Simulation summary

CaPb₂Hf₃O₉ (space group Cmmm, #65) / evGW@r2SCAN / calculated direct gap E_g,dir: 4.222 eV
ZnPo (space group F-43m) / HSE06 / calculated band gap E_g: 0.41 eV
Zr₄AuHgC₂ (space group P6̄m2, #187) / r2SCAN / ΔE_f: -0.78 eV/atom
Pb₂Cd₃SeTe₄ (space group Immm, #71) / PBEsol / electronic density of states near the Fermi level (within about 0.2 eV): 0.242 states/eV per atom
FeCo₃Pt (space group P2₁/m, #11), -0.75% isotropic strain within the (001) plane / PBEsol / magnetic moment: 1.58 μB per atom
BaSrHfS₄ (space group Cmmm, #65) / M08-HX / calculated band gap E_g: 3.94 eV
TaIr₂ (space group P6₄22, #181) / PET-MAD-S 1.6 (machine-learned potential) / ΔE_f: -0.48 eV/atom
TiSiGe (space group Amm2), +1.5% biaxial strain in the (010) plane / r2SCAN / volume per atom: 15.4 Å3/atom
KTlI₂ (space group R3̄m, #166) / r2SCAN / K_0: 14 GPa
CTe₂ (space group Pbcn, #60) / r2SCAN+D3(BJ) (remark: without LO-TO splitting) / ω_max(Γ): 1132 cm⁻¹
MnRh₂SO₈ (space group P2/m, #10) / r2SCAN / magnetic moment: 0.25 μB per atom
C₆H₄ClP₃ (space group P1̄, #2) / rVV10 / crystallographic density D_x: 1.707 g/cm^3 / mean nearest-neighbor separation: 1.324 angstrom / lattice constant a: 6.863 angstrom / lattice constant b: 7.908 angstrom / unit-cell parameter c: 8.775 angstrom / mean first-shell distance at the P site: 1.769 angstrom